According to PBEsol+DMFT, the Cr-Pt-Cu compound Cr2Pt3Cu (P4/mmm, no. 123) has a largest lasting moment of a d shell in the paramagnet of 1.302 μB, a largest instantaneous moment of a d shell of 2.442 μB and a mass enhancement of the quasiparticles of 2.312.
According to AM05, the Au-Bi compound Au2Bi3 (P63/mmc, no. 194) has a volume of 26.7 Å³/atom.